When low quartz SiO2(0001) with 9.7 F per square nanometre plus 1.4 adsorbed HF per square nanometre (1.44 nm² cell) is calculated with r²SCAN+rVV10 (remark: a rebuilt layer, which a real surface needn't reach; from a provisional projection), the mean H-O ICOHP for added H bonded to 1 O is -9.27 eV and the average H–O ICOBI of added H atoms coordinated to 1 O is 0.81.
We ran r²SCAN+rVV10 on α-Al2O3(1-102) (initially bare) at a coverage of 1.6 HF/nm² (1.22 nm² cell) (remark: from a provisional projection) and found that its mean H-O ICOHP for added H bonded to 1 O is -9.10 eV and its average H–O ICOBI of added H atoms coordinated to 1 O is 0.73.